Computed values

formula; symmetry; case; functional; remark; result
(100) tetragonal Pt₇AlGe₂ surface; #139; 4.0-Å-thick slab; PBEsol; -; mean density of states in a window of roughly ±0.2 eV centred on EF 0.611 states/eV per atom
(110) cubic LiNi₂Si surface; #225; 7.7-Å-thick slab; HISS; -; calculated energy band gap 0.00 eV
hexagonal KSrBi; #194; -; GAM; doubtful: it includes the strain energy of another functional's geometry; formation energy per atom -0.34 eV/atom
YAlGeO5; Pbam; Si substituting for Al, 1 in 4; r2SCAN+D3(BJ); -; substitution energy 3.49 eV